First-principles data

When interstitial N next to a vacancy of Al in Al2Ca (Fd-3m) (in a hole beside the vacant site) is calculated with DFT-PBEsol (remark: not checked against measurements), the ΔE<sub>f</sub> relative to the most stable N site (Al-rich limit set by E<sub>f</sub> = 0 for a native defect) is 1.53 eV, the ΔE<sub>f</sub> relative to the most stable N site (Ca-rich limit set by E<sub>f</sub> = 0 for a native defect) is 0.53 eV and the formation energy relative to the most stable N site, at the midpoint of the chemical potential range is 1.03 eV.
We ran DFT-r2SCAN on nitrogen in an interstitial position (N<sub>i</sub>) in intermetallic AuAl (#11) (unit cell angle β = 92°) (remark: not checked against measurements; a lower pair with a displaced host atom isn't counted) and found that its ΔE<sub>f</sub> relative to the most stable N site (Au-rich limit set by E<sub>f</sub> = 0 for a native defect) is 0.83 eV, its ΔE<sub>f</sub> relative to the most stable N site (Al-rich limit set by E<sub>f</sub> = 0 for a native defect) is 1.79 eV and its formation energy relative to the most stable N site, at the midpoint of the chemical potential range is 1.31 eV.
We ran RPBE on the nitrogen–vacancy complex (N<sub>i</sub>–V<sub>Hf</sub>) in hafnium monosilicide (HfSi) (#62) (remark: not checked against measurements) and found that its ΔE<sub>f</sub> relative to the most stable N site (Hf-rich limit set by E<sub>f</sub> = 0 for a native defect) is 5.57 eV, its ΔE<sub>f</sub> relative to the most stable N site (Si-rich limit set by E<sub>f</sub> = 0 for a native defect) is 0.00 eV and its formation energy relative to the most stable N site, at the midpoint of the chemical potential range is 2.19 eV.